Calculated properties

Task: estimate the LAK on r2SCAN geometries result for an O atom (bonded to 1 In and 2 Ga at 1.83 to 2.35 Å) in amorphous indium gallium zinc oxide with an atomic ratio of In:Ga:Zn = 1:4:1 (defect-free, melt-quenched sample 5) (remark: such values missed their lab check; a learned potential made the glass; the sign means little, as η is near 1).
Answer: oxygen-17 quadrupolar coupling C_Q -4.26 MHz

Q: What does PBEsol on r2SCAN geometries give for dissolved Nb in CuAl2 [I4/mcm] (rich limits set by the pure elements or spontaneous vacancies, ignoring other compounds) (remark: the same calculation in r2SCAN missed its lab check)?
A: The equilibrium activation energy for diffusion by the Al vacancy mechanism, relative to its most stable site (Cu-rich limit) is 1.93 eV and the equilibrium activation energy for diffusion by the Al vacancy mechanism, relative to its most stable site (Al-rich limit) is 2.19 eV.

Q: What does r2SCAN+rVV10 give for La/V co-substituted Pca2₁ HfO2 (La on 9.38% of cation sites, V on 9.38% of cation sites) (mechanically free, single SQS configuration Hf26La3V3O64, uniform polarization flip, spacer layers turn polar and polar layers turn into spacers) (remark: the polar phase is strongly distorted)?
A: The average volume per cation in the transition-state structure is 35.63 Å^3 and the calculated VBM–CBM gap (at the transition state) is 2.50 eV.

Q: What does r2SCAN with semicore states give for an O atom (bonded to 3 Ga at 1.81 to 1.96 Å) in amorphous oxide of Ga and Zn in the atomic ratio 5:1 (defect-free, melt-quenched sample 6) (remark: such values missed their lab check; a learned potential made the glass)?
A: The oxygen-17 quadrupolar coupling C_Q is 4.45 MHz.

Q: What does r2SCAN+rVV10//rev-vdW-DF2 give for the reaction ZrCp2Cl2(g) + Si2H6(g) → ZrSi2(s) + 2 CpH(g) + H2(g) + 2 HCl(g) (remark: this method missed its lab check, putting depositions too far uphill)?
A: The electronic reaction energy ΔEr is 3.36 eV, the ΔrG at 200 °C, pi = 1 bar for every gas is 1.48 eV, the ΔrG at 300 °C, pi = 1 bar for every gas is 1.10 eV and the ΔrG at 400 °C, pi = 1 bar for every gas is 0.73 eV.

Task: estimate the r2SCAN with half a core hole result for an O atom (neighbours Ga at 1.88 Å (which has 4 O), Ga at 1.88 Å (4 O), Ga at 1.97 Å (5 O)) in amorphous oxide of Ga and Zn in the atomic ratio 1:1 (defect-free, melt-quenched sample 5, broadened by 1 eV, energy scale aligned to the experimental peak of ZnO) (remark: such values missed their lab check; a learned potential made the glass).
Answer: oxygen K-edge photoabsorption onset (defined by σ reaching 0.25 Mb) 532.97 eV, O K-edge XAS intensity-weighted average energy (IWAE, 528–548 eV) 538.98 eV, 1st peak energy in O K-XANES (of 2 peaks) 536.4 eV and absorption peak position E_peak at the O K edge (peak 2 of 2) 545.5 eV

Q: What does HSE06 ΔSCF on r2SCAN geometries give for an In atom (with a share of the trapped electrons; neighbours O at 2.14, 2.19, 2.24 and 2.38 Å; nearest metal Zn at 2.84 Å; 1.81 Å from the defect) at an O vacancy holding one H (charge -1; as H on metal; the missing O was bonded to 2 In and 2 Zn; nearest metals Zn at 1.8 Å, In at 1.8 Å, Zn at 2.3 Å, In at 2.3 Å and Zn at 3.3 Å) in amorphous In-Zn oxide (In:Zn = 2:1) (remark: not checked against measurements; a learned potential made the glass; the structure isn't a minimum in HSE06; it may ionize in a larger cell; metals trap two of the electrons, and in HSE06 such forms are almost never as stable as charge +1; without the cell's charged background, about 0.2 eV higher per unit of positive charge)?
A: The In 3d binding energy relative to the average for indium in the defect-free film is -0.62 eV.

Task: estimate the rev-vdW-DF2 result for a single Ge atom adsorbed on the Cl-passivated Si(100)-2×1 surface with one Cl per dimer atom (remark: not checked against measurements; the adatom is metastable, as it's lower once it enters or rearranges the surface).
Answer: adsorption energy referenced to the isolated gas-phase atom (negative if bound) -1.787 eV

Task: estimate the PBEsol on r2SCAN geometries result for substitutional titanium on the rhodium site in orthorhombic RhSi [Pnma] (remark: not checked against measurements).
Answer: Ti impurity formation energy, referenced to bulk Ti and bulk Rh 1.09 eV

Q: What does r2SCAN+rVV10 give for a gain peak (mostly the symmetric C-H stretch of CH3 bonded to Pt) in the infrared difference spectrum (after less before, reacting groups only, field normal to the surface, 20 cm-1 line width) of the step Pt(MeCp)Me3 → C9H15Pt* + H* (Pt(MeCp)Me3 dissociates at a C-H bond of the ring's methyl) on clean Ir(111) surface (in-plane cell area of 1.0 nm²) (remark: not checked against measurements; the product may have lower forms)?
A: The increase in IIR per cell, reported as one line of the same peak amplitude is 20 km/mol.

Q: What does RPBE on r2SCAN geometries give for P_Ni substitutional defect in amorphous Ni50Zr50 (mean of the per-site values) (remark: not checked against measurements; a learned potential made the glass; only 2 sites gave a value; sites were chosen for an easy hop of the host's atom)?
A: The energy gained on bringing a Ni vacancy from far away to a neighbouring site is 0.17 eV and the activation barrier for a jump into an adjacent vacant Ni site is 1.10 eV.

Q: What does RPBE//rev-vdW-DF2 give for SiH2OCH(CH3)2* → SiHOCH(CH3)2* + H* on Si/Ti-terminated Ti5Si3(0001) (remark: not checked against measurements; the program warned about an electronic state)?
A: The reaction energy for separately adsorbed reactants and products is -0.67 eV.

Q: What does r2SCAN ΔSCF on r2SCAN+rVV10 geometries give for a surface Hf atom (bonded to 3 O, 3 F and H, and to C and Zn of the adsorbate; 2.6 Å below the adsorbate-free surface's top heavy atom) beside intact adsorbed ZnEt2 on amorphous HfO2 with 6.7 F per nm² (coverage 0.84 per nm²) (remark: its lab check passed, but had no case like this; one small patch, and a learned potential made the glass; the surface is metastable, as it has a lower form; its calibration, in a metal, may not carry over; a bond of the surface opens; less sure for a transition metal in a compound)?
A: The EB(Hf 4f7/2) (adsorbate-free surface E_vac = 0, calibrated to one experimental line) is 22.45 eV.

Task: estimate the r2SCAN+rVV10 result for wurtzite ZnO with yttrium substituted on 8.33% of cation sites and a compensating cation-vacancy concentration of 4.17% of cation sites (zero stress, one Zn42Y4O48 SQS supercell, coherent switching path through the planar layered-hexagonal structure).
Answer: average volume per cation in the transition-state structure 23.04 Å^3, c/a (TS) 1.297 and calculated VBM–CBM gap (at the transition state) 1.44 eV

Q: What does RPBE//rev-vdW-DF2 give for the reaction MoH2(EtCp)2* → MoH2(cyclo[C(CHCH3)CHCHCHCH])(EtCp)* + H* on Mo(110) (remark: an adsorbate's ring lies on the surface, and has nearly left its metal; it probably has a faster way to split)?
A: The barrier height from the adsorbed reactant to the transition state is 0.48 eV.

Task: estimate the DD-RSH-CAM result for substitutional boron on the oxygen site in α-quartz GeO2 (remark: a further charge may be stable).
Answer: lowest thermodynamically stable charge state -1 e

Q: What does r2SCAN+rVV10//rev-vdW-DF2 give for the reaction Zr(CH3CH(CH2)CH3)CpCl2* → Zr(CH3C(CH2)CH3)CpCl2* + H* on Al-terminated D023-ZrAl3(110) (remark: this method puts whole depositions too far uphill; a bond is so stretched that an adsorbate may be little more than its pieces)?
A: The reaction energy for separately adsorbed reactants and products is 0.20 eV.

Task: estimate the ωB97X-D3(BJ) result for gaseous Mn(CF3)(CO)4⁻ (doublet, anion of: tetracarbonyl(trifluoromethyl)manganese).
Answer: ZPE 1.277 eV

Task: estimate the PBE0-D3(BJ)/SMD//B3LYP-D4 with no outer waters and a literature proton hydration energy result for the aqueous equilibrium [Pd(C3H3O4)(H2O)3]⁺ ⇌ [Pd(C3H2O4)(H2O)2] + H2O + H⁺ (ligand, in any protonation state: malonate) (remark: the same calculation in ωB97M-V/SMD missed its lab check; the method's mean absolute error on like measurements is 4.1 log units).
Answer: pK_a at 25 °C -2.3

Q: What does rev-vdW-DF2 give for gaseous Ta(iPr-amd)(C5Me5)(NtBu) (from the crystal with space group P212121, 4 formula units per primitive cell)?
A: The net dipole moment is 2.62 D, the average Ta–N bond length is 2.066 Å and the average Ta–C bond length is 2.453 Å.

Q: What does r2SCAN on HSE06 geometries give for substitutional sulfur on the nitrogen site paired with substitutional lithium on the gallium site in GaN (charge state +1, S = 1, approximately Cs symmetry)?
A: The combined contribution of all gallium atoms to the net spin magnetisation is -0.03 electrons, the combined contribution of all lithium atoms to the net spin magnetisation is 0.05 electrons, the combined contribution of all nitrogen atoms to the net spin magnetisation is 1.89 electrons and the combined contribution of all sulfur atoms to the net spin magnetisation is 0.09 electrons.

Q: What does harmonic transition-state theory on rev-vdW-DF2 give for the reaction Ru(chd)(CO)3* + O* → Ru(CO)3* + cyclo[CH(O)CH2CH2CHCHCH]* on Ru(10-15) precovered with 5.9 O per nm² (1.69 nm² cell, chd: 1,3-cyclohexadiene) (remark: this method missed its lab check on clean surfaces' barriers; a ligand is bound by another atom than usual; the layer rearranges into a higher form than its reference, and a lower one may exist; an adsorbed state may be short-lived; the barrier may be far too high, as the path may not begin at the reactant's lowest pose; the search may have missed a lower arrangement of the layer; only an estimate, as no saddle converged; may be too fast, as any rise to the separated fragments isn't counted)?
A: The lg(kf/s⁻¹) at 200 °C, site-normalised, unit coverages is -6.4, the lg(kf/s⁻¹) at 300 °C, site-normalised, unit coverages is -2.8 and the lg(kf/s⁻¹) at 400 °C, site-normalised, unit coverages is -0.3.

Q: What does DD-PBE0 on HSE06 geometries give for substitutional aluminum on the yttrium site in cubic O3Y2 (charge +1, spin 1/2, on the Y site with 6 O at a mean 2.28 Å, about C1 symmetry, nucleus: Y with 6 O at 2.23 to 2.40 Å, 2.34 Å from the atom with the most spin) (remark: the isotropic part lacks core polarization)?
A: The isotropic hyperfine constant a of yttrium-89 is 5.44 MHz and the ⁸⁹Y dipolar hyperfine coupling constant T (A∥ = A_iso + 2T) is -0.16 MHz.

Q: What does r2SCAN+rVV10 give for the ligand transfer F* + Zn(C2H5)2 → C2H5* + ZnF(C2H5), which hands C2H5 to the added Zr atom (originally bonded to 6 F) on β-ZrF4(100) with one added ZrF4 unit (1.54 nm² cell) (remark: the product has a lower form)?
A: The C-Zr distance of the newly formed bond in the product is 2.25 Å.